Simulation summary

the aqueous conversion of [Ti(C6H5O)(OH)3(H2O)] (distorted trigonal bipyramidal, singlet, ligand bound by 1 phenolic O) to [Ti(C6H5O)(OH)3] (tetrahedral, singlet, ligand bound by 1 phenolic O) (balanced by liquid water; ligand, in any protonation state: phenolate) was studied in LC-ωPBE-D3(BJ)/SMD//B3LYP-D4 with no outer waters (remark: not checked against measurements), where its Gibbs energy change under standard-state conditions at 25 °C equals -10.1 kJ/mol.
substitutional N_O defect at the (100) 180° domain wall of Pca2_1 ZrO2 (with the tetragonal pattern reversed and the polar layers in register, charge -1, defect at (0.25, 0.75, 0.25) of the non-polar parent's cell, 3-fold O site, one defect per 51 Å² of wall) was studied in HSE06 on r2SCAN+rVV10 geometries (remark: not checked against measurements; uncorrected for its images' field, which can attract the wall), where its absolute domain-to-domain energy difference of the defect equals 0.000 eV.
Within DFT-r2SCAN, a Cu-on-N substitution (Cu_N) in dititanium nitride (Ti2N) (#136) (rich limits from the elemental reference phases or the onset of spontaneous vacancy formation, neglecting secondary compound phases) (remark: not checked against measurements) is found to have a Cu impurity formation energy in the Ti-rich limit, referenced to bulk Cu of 2.82 eV and a Cu impurity formation energy in the N-rich limit, referenced to bulk Cu of 7.23 eV.
AlCp adsorbed on Al-terminated θ-CuAl2(001) precovered with 10.9 Al per nm² (A = 1.46 nm²) was studied in RPBE//rev-vdW-DF2 (remark: the same calculation in rev-vdW-DF2 missed its lab check on clean surfaces; it binds differently on the clean surface), where its ΔΔE_ads vs. clean surface (positive = weaker binding) equals -0.23 eV.
the aqueous equilibrium C3H8NO2⁺ ⇌ C3H7NO2 + H⁺ (ligand, in any protonation state: L-alaninate) was studied in r2SCAN-D4/SMD//B3LYP-D4 with no outer waters and a literature proton hydration energy (remark: the same calculation in ωB97M-V/SMD missed its lab check; the method's mean absolute error on like measurements is 3.4 log units), where its pK_a at 25 °C equals 2.3.
Within HSE06 ΔSCF on r2SCAN+rVV10 geometries, a C atom (in C4H13N2OSn; bonded to 3 H and N; one of 4 alike) of the adsorbed product of the step O-Sn(NMe2)3* + H2O → O-Sn(NMe2)2(OH)* + HNMe2 (earlier: Sn(NMe2)4 binds at O-H and loses NMe2 as HNMe2) on α-cristobalite SiO2(101) with 4.9 single silanols per nm² (coverage 0.61 per nm²) (remark: not checked against measurements; the product may have lower forms) is found to have a carbon 1s binding energy minus that of carbon bonded to 3 hydrogen atoms and one nitrogen atom in gaseous Sn(NMe2)4 of 0.27 eV.
N(CH3)3 on Al3Sc(111) with mixed Al/Sc termination (A = 1.16 nm²) was studied in rev-vdW-DF2, where its work function at a coverage of 3.4 per nm² equals 2.56 eV and its q_Bader per adsorbate (average, 3.4 nm⁻²) equals -0.10 e.
Within r2SCAN+rVV10, a free-standing (001) film of 6 cation layers cut from antipolar orthorhombic (Pbca) ZrO2 (indexed on a 10.1 × 5.3 × 5.1 Å cell, with 2 H2O taken up on each face per 53 Å² cell) (remark: not checked against measurements) is found to have an effective CN in cation plane 1, numbered from the surface inward and averaged over both faces of 5.6, an effective CN in cation plane 2, numbered from the surface inward and averaged over both faces of 6.8 and an effective CN in cation plane 3, numbered from the surface inward and averaged over both faces of 6.8.
Within RPBE//rev-vdW-DF2, cyclo[C(C(CH)(CH2))CCHC(CH3)CHCH]* → cyclo[C(C(CH)(CH2))CCHC(CH2)CHCH]* + H* on Ru(10-15) (remark: not checked against measurements) is found to have a surface reaction energy ΔE, each adsorbate in its own cell of -0.27 eV.
Within DFT-r2SCAN, the metal atom (of those within 4 Å) whose 1s level changes most at interstitial H (charge +1) in amorphous InGaZnO_x (In/Ga/Zn molar ratio 1/1/4) (remark: such values missed their lab check, which had only other elements; a learned potential made the glass; most sites include a lasting rearrangement of the glass) is found to have an average absolute ¹¹⁵In quadrupole coupling constant C_Q over 4 sites occupied by In of 273 MHz, a lowest absolute value of C_Q(¹¹⁵In) across 4 sites occupied by indium of 218 MHz, a highest absolute value of C_Q(¹¹⁵In) across 4 sites occupied by indium of 361 MHz and a 1σ variation over 4 In sites in the unsigned ¹¹⁵In NMR quadrupolar coupling C_Q of 64 MHz.
Within DD-r2SCAN, vanadium (V, which isn't a vacancy) on Hf's site in monoclinic HfO2 (P21/c) (in its lowest form at each charge) (remark: not checked against measurements) is found to have a relaxation volume in charge state 0 of -5.7 Å^3.
AlMe3 adsorbed on bare tetragonal SrTiO3(001), TiO2-ended (molecular adsorbate, areal density 0.83 nm⁻²) was studied in HSE06-D3//r2SCAN+rVV10 (remark: not checked against measurements; the real surface's reconstruction is left out; counts from the monomer, though the vapour can be largely dimers; at best metastable, as a reacted form is lower in r2SCAN+rVV10), where its E_ads (negative for stable adsorption) equals -2.68 eV.
Interstitial H next to interstitial O in α-Al2O3 (R-3c) (charge -1, atom: Al with 7 O at 1.87 to 2.26 Å, 1.9 Å from the defect) was studied in HSE06 ΔSCF on r2SCAN geometries (remark: such values missed their lab check, which had only other elements), where its Al 2p XPS chemical shift relative to the defect-free host equals -0.28 eV.
the first transition state in the aqueous cleavage of the Si-Si bond of SiH(OH)-SiH2 in the ring SiH(OH)(SiH2)4 (a cluster model of amorphous silicon) by OH⁻ (3 further explicit waters, etchant at 1 mol/L, direct path with no adduct; at this point: Si-O forms, Si-Si breaks and H transfer) was studied in ωB97M-V/SMD//B3LYP-D4, where its WBI(Si–Si_leaving) equals 0.86, its IAO atomic charge at the Si centre equals 0.80 e, its IAO partial charge of the leaving silicon atom equals 0.08 e and its WBI of the forming Si–O bond equals 0.20.
polar orthorhombic (Pca2_1) Hf0.5Zr0.5O2, Gd on 6.25% of cation sites, Sc on 6.25% of cation sites, compensating O vacancies on 3.12% of O sites (σ = 0, Hf14Zr14Gd2Sc2O62 SQS (one configuration), monodomain, direction 1 = longest axis, direction 3 = +P defined from the fluorite structure) was studied in r2SCAN+rVV10 (remark: not checked against measurements; the polar phase is strongly distorted), where its piezoelectric tensor component d31 equals 4.1 pm/V, its piezoelectric tensor component d32 equals -2.4 pm/V, its piezoelectric tensor component d15 equals 6.1 pm/V and its piezoelectric tensor component d24 equals 14.4 pm/V.
Nb on Ga's site in wurtzite GaN (P63mc) (charge +2, no free-carrier scattering, 1e20 defects/cm³, averaged over directions) was studied in PBEsol (partly with r2SCAN force constants) + T-matrix and Boltzmann transport (remark: the same calculation in r2SCAN missed its lab check on dopants that give free carriers; from a small supercell, whose images affect the defect strongly), where its phonon thermal conductivity at 300 K with the defect's mass mismatch but unchanged force constants equals 195 W m⁻¹ K⁻¹.
Within DFT (LDA), TiO2 in its rutile form ((101) film at 0% biaxial strain, space group P42/mnm, the ideal rutile cell's axes) (remark: the same calculation in PBEsol on the r2SCAN+rVV10 structure missed its lab check) is found to have a high-frequency dielectric constant along a of 7.44, an ε∞ (E ∥ b) of 7.44 and an optical-frequency dielectric constant for E ∥ c of 8.87.
Within HISS, interstitial O in amorphous InGaZnO4 (cooled at 3 K/ps) (at a site where it rests at charge 0 as a peroxide ion, with O bonded to Ga at 1.89 Å, In at 2.19 Å, and O bonded to Zn at 1.96 Å, In at 2.25 Å, Ga at 2.33 Å) (remark: a learned potential made the glass; not checked against measurements, and a related check on crystals missed; a single hole may be bound too weakly; one site in one model) is found to have an effective U parameter (correlation energy) of -0.72 eV.
the dissociation of gaseous (CF3)2C=CH2 into CF3C(CF2)CH2 and F (parent molecule: hexafluoroisobutene) was studied in CCSD(T)//ωB97X-D3(BJ) (remark: not checked against measurements), where its bond dissociation energy at 0 K equals 4.94 eV.
Within r2SCAN ΔSCF on r2SCAN+rVV10 geometries, a C atom (in C2H3O2; bonded to 3 H and C) of reacted acetic acid (split into C2H3O2 (on La) and H (on O)) on bare hexagonal La2O3(0001) (coverage 0.83 per nm²) (remark: its lab check passed, but had no case like this; other products may be lower; a little less sure, as it converged slowly) is found to have a C 1s BE (vs. E_vac of the adsorbate-free surface, one-point calibration to experiment) of 290.15 eV.
A Si atom (bonded to 3 O at 1.62 to 1.63 Å and 1 Si at 2.40 Å; 1.3 Å from the defect's centre; 2.4 Å into the amorphous SiO2 from the interface) at an O vacancy (charge 0; 1.4 Å into the amorphous SiO2 from the interface) in a stack of SiO2/Si(001) interface was studied in PBEsol ΔSCF on HSE06 geometries (remark: atoms' shifts narrowly missed their lab check; one small model of the interface; the frozen core made Si's shifts 12% too large in test molecules), where its Si 2p BE shift vs. the same atom without the defect equals -0.82 eV, its initial-state part of the defect-induced Si 2p BE shift (same atom, with vs. without the defect) equals -0.08 eV and its final-state component of the Si 2p CLS vs. the same atom in the defect-free cell equals -0.74 eV.
Within ωB97X-D3(BJ), gaseous HfF2Cl2⁺ (doublet, cation of: dichlorodifluorohafnium) is found to have a q_Hirshfeld(Hf) of 1.13 e, a partial charge per F atom (Hirshfeld) of -0.20 e, a partial charge per Cl atom (Hirshfeld) of 0.13 e, an integrated spin density on the Hf atom (Hirshfeld partitioning) of 0.00, a Hirshfeld spin population ρ_spin of each F of 0.00 and a Hirshfeld spin population ρ_spin of each Cl of 0.50.
Within r2SCAN + harmonic transition-state theory, a Ga dangling bond (backed by three N) near the interface of SiO2 on the polar faces of GaN (0.7 Å into the GaN from interface 1, the Ga face, (0001), of GaN against SiO2, total charge 0, reaction: among the atoms of Ga• + HF, a step that breaks N-Ga, Ga-F and O-H and forms Ga-H, Ga-F and Ga-O) (remark: one path at one site in one model; a more direct path may be much lower; more than one step, with one saddle converged; only H's modes are counted, with one too many at the saddle; no tunnelling; not checked against measurements) is found to have a deuterium kinetic isotope effect (kH/kD) on the forward rate constant at 125 °C of 4.7, a deuterium kinetic isotope effect (kH/kD) on the forward rate constant at 400 °C of 2.1, a kH/kD for the reverse reaction at 125 °C of 2.0 and a kH/kD for the reverse reaction at 400 °C of 1.4.
Within a collision-limit estimate on ωB97M(2)//PBE0-D3(BJ), the gas-phase reaction Rh(OAc)3 → Rh(OAc)2 + OAc (remark: not checked against measurements) is found to have a log10 of the upper limit to the high-pressure-limit rate constant (s⁻¹) at 200 °C of -14.8, a log10 of the upper limit to the high-pressure-limit rate constant (s⁻¹) at 300 °C of -8.7 and a log10 of the upper limit to the high-pressure-limit rate constant (s⁻¹) at 400 °C of -4.4.